With r2SCAN+rVV10, we obtain for benzotriazole adsorbed on methyl-functionalized amorphous SiO2 (model of SiOCH) with 2.8 Si-CH3/nm² and 1.4 OH/nm² (1.45 nm² surface unit cell) (remark: one patch of a glass that a learned potential made; the slab may have a lower form) a minimum N(molecule)–H(surface) distance of 1.69 Å, a minimum H(molecule)–O(surface) distance of 1.96 Å and a net QTAIM (Bader) charge of the adsorbed species of 0.05 e.